{"compound": "SbGaP2", "space_group": "P3m1", "method": "PET-MAD-S 1.6 (machine-learned potential)", "remark": "doubtful: it relaxed to a cell whose proportions differ from the given one's by over 8%", "V/N [Å3/atom]": 25.8}
{"compound": "Sn3HfZr2O9", "space_group": "Cmmm", "method": "PBEsol", "hole effective mass (harmonic mean over directions) [m_0]": 0.390}